Within DFT-r2SCAN, Ti6Pt7Ge7 in R3 is found to have a density of 9.87 g/cm^3, an energy relative to competing phases of 123 meV atom⁻¹, an E$_{coh}$ of 5.55 eV per atom and a total DOS at the Fermi energy of 0.31 per eV per atom.
Within r2SCAN+rVV10, KRh$_6$Ga$_4$Te$_2$ in P4/mmm, No. 123 is found to have a density of 8.47 g/cm^3, an energy relative to competing phases of 21 meV atom⁻¹, an E$_{coh}$ of 4.75 eV per atom and a total DOS at the Fermi energy of 0.53 per eV per atom.
Within r2SCAN+rVV10, Ti$_2$BCl$_2$ in R$\bar{3}$m, No. 166 is found to have a density of 3.65 g/cm^3, an energy relative to competing phases of 21 meV atom⁻¹, an E$_{coh}$ of 5.25 eV per atom and a total DOS at the Fermi energy of 0.28 per eV per atom.
RuTeSe in Pbca, No. 61 was studied in DFT-r2SCAN, where its density equals 8.37 g/cm^3, its energy relative to competing phases equals 17 meV atom⁻¹ and its E$_{coh}$ equals 4.14 eV per atom.
KHf$_4$N$_5$ in R$\bar{3}$m, No. 166 was studied in r2SCAN+rVV10, where its density equals 10.67 g/cm^3, its energy relative to competing phases equals 23 meV atom⁻¹, its E$_{coh}$ equals 6.95 eV per atom and its total DOS at the Fermi energy equals 0.15 per eV per atom.
1T-platinum ditelluride was studied in r2SCAN+rVV10, where its density equals 9.97 g/cm^3, its E$_{coh}$ equals 4.14 eV per atom and its total DOS at the Fermi energy equals 0.403 per eV per atom. Experiment gives it a density of 10.16 g/cm³ (moncheite).
Within DFT-r2SCAN, Ra$_2$Hf$_6$N$_9$ in P$\bar{1}$, No. 2 is found to have a density of 10.59 g/cm^3, an energy relative to competing phases of -13 meV atom⁻¹, an E$_{coh}$ of 6.65 eV per atom and a total DOS at the Fermi energy of 0.21 per eV per atom.
Nb$_2$Mo$_2$MnBeAlSi in Ima2, No. 46 was studied in DFT-r2SCAN, where its density equals 7.13 g/cm^3, its energy relative to competing phases equals 115 meV atom⁻¹, its E$_{coh}$ equals 5.25 eV per atom and its total DOS at the Fermi energy equals 0.32 per eV per atom.
Within DFT-r2SCAN, RhPtAs in P-62m is found to have a density of 13.47 g/cm^3, an E$_{coh}$ of 4.90 eV per atom and a total DOS at the Fermi energy of 0.328 per eV per atom.
Within r2SCAN+rVV10, SrCaS$_2$ in P4/mmm, No. 123 is found to have a density of 3.17 g/cm^3, an energy relative to competing phases of 32 meV atom⁻¹ and an E$_{coh}$ of 5.03 eV per atom.
Within DFT-PBEsol, Zr7RhInSn in P4/mmm is found to have a density of 7.86 g/cm^3, an energy relative to competing phases of 35 meV atom⁻¹ and a total DOS at the Fermi energy of 0.94 per eV per atom.
SrSi2O2 in P-3m1 was studied in DFT-r2SCAN, where its density equals 3.42 g/cm^3, its energy relative to competing phases equals 196 meV atom⁻¹, its E$_{coh}$ equals 5.47 eV per atom and its total DOS at the Fermi energy equals 0.03 per eV per atom.
Within DFT-r2SCAN, CoNi$_3$As$_8$ in R$\bar{3}$, No. 148 is found to have a density of 7.33 g/cm^3, an energy relative to competing phases of 51 meV atom⁻¹, an E$_{coh}$ of 3.70 eV per atom and a total DOS at the Fermi energy of 0.27 per eV per atom.
NbSiAs in P4/nmm, No. 129 was studied in DFT-PBEsol, where its density equals 6.84 g/cm^3, its energy relative to competing phases equals -56 meV atom⁻¹ and its total DOS at the Fermi energy equals 0.19 per eV per atom.
Within DFT-PBEsol, SnV$_{16}$S$_{24}$ in P$\bar{1}$, No. 2 is found to have a density of 4.34 g/cm^3, an energy relative to competing phases of 56 meV atom⁻¹ and a total DOS at the Fermi energy of 0.59 per eV per atom.
HgBeTe2 in P-4m2 was studied in r2SCAN+rVV10, where its density equals 6.88 g/cm^3, its energy relative to competing phases equals 52 meV atom⁻¹ and its E$_{coh}$ equals 2.67 eV per atom.
Within DFT-r2SCAN, Ca$_2$C$_3$H$_3$IBr$_3$ in P$\bar{3}$, No. 147 is found to have a density of 3.06 g/cm^3, an energy relative to competing phases of 29 meV atom⁻¹ and an E$_{coh}$ of 4.42 eV per atom.
CsRbTeCl2F4 in P-1 was studied in DFT-r2SCAN, where its density equals 3.51 g/cm^3, its energy relative to competing phases equals 35 meV atom⁻¹ and its E$_{coh}$ equals 3.37 eV per atom.
Hf2BeGe3Se in P4/nmm was studied in DFT-r2SCAN, where its density equals 9.32 g/cm^3, its energy relative to competing phases equals 45 meV atom⁻¹, its E$_{coh}$ equals 5.04 eV per atom and its total DOS at the Fermi energy equals 0.12 per eV per atom.
Hf16Ni31HgAl16 in Cm was studied in DFT-r2SCAN, where its density equals 9.87 g/cm^3, its energy relative to competing phases equals 43 meV atom⁻¹, its E$_{coh}$ equals 5.35 eV per atom and its total DOS at the Fermi energy equals 0.66 per eV per atom.
Within r2SCAN+rVV10, GdSc22AlTe12S24 in Pmm2 is found to have a density of 3.84 g/cm^3, an energy relative to competing phases of 58 meV atom⁻¹ and an E$_{coh}$ of 5.28 eV per atom.
Within r2SCAN+U, Mn3In3TiSbO12 in R3 is found to have a density of 5.88 g/cm^3.
Bi$_{12}$ZnO$_{20}$ sillenite was studied in DFT-r2SCAN, where its density equals 9.36 g/cm^3, its energy relative to competing phases equals 58 meV atom⁻¹, its E$_{coh}$ equals 3.81 eV per atom and its total DOS at the Fermi energy equals 0.52 per eV per atom.
Within r2SCAN+rVV10, CuMgZnTe3 in C2/m is found to have a density of 5.38 g/cm^3, an E$_{coh}$ of 3.00 eV per atom and a total DOS at the Fermi energy of 0.236 per eV per atom.